Simulation summary

compound, symmetry, theory, result
UO₂(O₂)·4H₂O, No. 15, r²SCAN+rVV10, mean Bader basin volume (U) 14.3 Å³; mean Bader basin volume (O) 16.4 Å³; mean Bader basin volume (H) 1.6 Å³
C₁₄H₉Cu₂N₅S₂, No. 4, r²SCAN+rVV10, bulk modulus 23 GPa
LaBiS₃, No. 11, r²SCAN+rVV10, nearest neighbours (Bi–S) 2.69 Å; nearest neighbours (La–S) 2.88 Å
Ba₂In₂Bi₅, No. 123, r²SCAN+rVV10, absorption of a small sphere in water (400 to 700 nm) 17 μm²/μm³; absorption of a small sphere in water (700 to 1350 nm) 3.9 μm²/μm³
K₄PuO₅, No. 2, r²SCAN, nearest neighbours (Pu–O) 1.98 Å; nearest neighbours (K–O) 2.61 Å
Na2Y(CO3)F3, Pbca, r²SCAN, mean Bader basin volume (Na) 8.4 Å³; mean Bader basin volume (Y) 11.6 Å³; mean Bader basin volume (C) 3.2 Å³; mean Bader basin volume (O) 15.2 Å³; mean Bader basin volume (F) 14.2 Å³
Ba₂Rh₂In, No. 15, r²SCAN, interband ε2 (0.5 eV) 37; interband ε2 (0.75 eV) 29; interband ε2 (1 eV) 24; interband ε2 (1.25 eV) 23; interband ε2 (1.5 eV) 20; interband ε2 (2 eV) 18
CaAg₂Sn₂, No. 12, r²SCAN, states at the Fermi level per eV per atom of its element (Ca 3d) 0.27; states at the Fermi level per eV per atom of its element (Ag 4d) 0.077; states at the Fermi level per eV per atom of its element (Sn 5s) 0.040; states at the Fermi level per eV per atom of its element (Sn 5p) 0.52
Al₂Se₂IBr, No. 8, r²SCAN+rVV10, field gradient Vzz (I) 52.3 ×10²¹ V/m²; field gradient's asymmetry (I) 0.23; quadrupole coupling size (I) 871 MHz; highest NQR line (I) 258 MHz; field gradient Vzz (Br) 32.0 ×10²¹ V/m²; field gradient's asymmetry (Br) 0.12
Ca2LuSe3, P-3m1, r²SCAN, quadrupole coupling size (Lu) 5.70 MHz; highest NQR line (Lu) 1.22 MHz
C15 EuRh₂, -, r²SCAN, absorption of a small sphere in water (400 to 700 nm) 16 μm²/μm³; absorption of a small sphere in water (700 to 1350 nm) 3.6 μm²/μm³
TeSe, No. 225, r²SCAN+rVV10, colour CIELAB (L*) 99; colour CIELAB (a*) 0.00; colour CIELAB (b*) 0.00; colour CIELAB (C*) 0.00